a-Si:H (58 at.% Si and 42 at.% H, 1.839 g/cc) by r2SCAN+rVV10 (remark: a learned potential made the glass) → constant-volume specific heat (harmonic approximation, 100 K) 0.345 kJ/(kg K), constant-volume specific heat (harmonic approximation, 150 K) 0.531 kJ/(kg K), constant-volume specific heat (harmonic approximation, 200 K) 0.693 kJ/(kg K), constant-volume specific heat (harmonic approximation, 250 K) 0.820 kJ/(kg K), constant-volume specific heat (harmonic approximation, 300 K) 0.917 kJ/(kg K), constant-volume specific heat (harmonic approximation, 400 K) 1.05 kJ/(kg K)
a-Ta–Hf–O (23.5 at.% Ta, 5.9 at.% Hf and 70.6 at.% O) by r2SCAN+rVV10 (remark: a learned potential made the glass) → constant-volume specific heat (harmonic approximation, 500 K) 0.341 kJ/(kg K), constant-volume specific heat (harmonic approximation, 600 K) 0.353 kJ/(kg K)